Compound, System, Method, Remark, Total electron impact ionisation cross-section at 10 eV [Å²], Total electron impact ionisation cross-section at 12 eV [Å²], Total electron impact ionisation cross-section at 15 eV [Å²], Total electron impact ionisation cross-section at 20 eV [Å²], Total electron impact ionisation cross-section at 30 eV [Å²], Total electron impact ionisation cross-section at 50 eV [Å²]
gaseous SiH(OEt), name: ethoxohydridosilicon, binary-encounter-Bethe (BEB) theory on G0W0 levels//ωB97X-D3(BJ), not checked against measurements, 0.237, 0.768, 1.96, 4.53, 8.12, 10.9
gaseous Mo(O)H, name: hydridooxomolybdenum, binary-encounter-Bethe (BEB) theory on G0W0 levels//ωB97X-D3(BJ), not checked against measurements, 0.244, 0.758, 1.87, 3.63, 5.71, 7.24
gaseous Se(NEt2)(OH), name: (diethylamido)(hydroxo)selenium, binary-encounter-Bethe (BEB) theory on G0W0 levels//ωB97X-D3(BJ), not checked against measurements, 0.423, 1.20, 3.22, 7.66, 14.1, 19.4
gaseous Nb(SiMe3)Cl4, name: tetrachloro(trimethylsilyl)niobium, binary-encounter-Bethe (BEB) theory on G0W0 levels//ωB97X-D3(BJ), not checked against measurements, 0.172, 0.908, 4.78, 12.8, 23.1, 30.7
gaseous SiMeI2, name: diiodo(methyl)silicon, binary-encounter-Bethe (BEB) theory on G0W0 levels//ωB97X-D3(BJ), not checked against measurements, 0.377, 2.12, 5.28, 9.83, 15.1, 17.9
gaseous Al(iPr)3, name: triisopropylaluminium, binary-encounter-Bethe (BEB) theory on G0W0 levels//ωB97X-D3(BJ), not checked against measurements, 0.426, 1.27, 4.65, 12.0, 22.2, 29.8
gaseous SnCl2(OiPr), name: dichloro(isopropoxo)tin, binary-encounter-Bethe (BEB) theory on G0W0 levels//ωB97X-D3(BJ), not checked against measurements, 0.0558, 0.447, 2.85, 7.79, 14.6, 20.0
gaseous Ta(NtBu)Br3, name: tribromo(tert-butylimido)tantalum, binary-encounter-Bethe (BEB) theory on G0W0 levels//ωB97X-D3(BJ), not checked against measurements, 0.0686, 1.12, 5.46, 13.0, 22.8, 29.8